DFT results

Compound	Space group	Theory	Result
trigonal Ce1 Fe1 O8 P2	P-3	r²SCAN+U	mean Bader basin volume (Ce) 17.6 Å³; mean Bader basin volume (Fe) 7.4 Å³; mean Bader basin volume (P) 2.7 Å³; mean Bader basin volume (O) 14.5 Å³
CsLi2SbI6	R-3	r²SCAN shifted to the HSE06 gap with spin–orbit coupling	refractive index at 589 nm (across c) 2.37; refractive index at 589 nm (along c) 2.26
orthorhombic magnesium tetraboride	Pnma	DFT-r2SCAN	electron density of states mass 1.7 m_e; effective density of conduction states at 300 K 5.8e+19 per cm³; distance to the next conduction band 0.00 eV; hole mass 0.27 m_e; hole density of states mass 0.38 m_e; effective density of valence states at 300 K 5.9e+18 per cm³
trigonal Ge3 S14 Y6	P3	DFT-HSE06	calculated band gap 2.0 eV
orthorhombic H1 Li1 N1 Na1	Pnma	DFT-HSE06	calculated least direct gap 2.21 eV; calculated band gap with spin-orbit coupling 2.21 eV
tetragonal Cl4 F1 K2 V1	P4/mmm	DFT-HSE06	calculated band gap 3.2 eV
orthorhombic Mg1 Sn1	Amm2	DFT-r2SCAN	interband ε2 (0.5 eV) 121; interband ε2 (0.75 eV) 73; interband ε2 (1 eV) 46; interband ε2 (1.25 eV) 39; interband ε2 (1.5 eV) 33; interband ε2 (2 eV) 15
Sr5InGa2	I4/mcm	DFT-r2SCAN	magnetisation 0.016 T; spin polarisation at Fermi level 42 %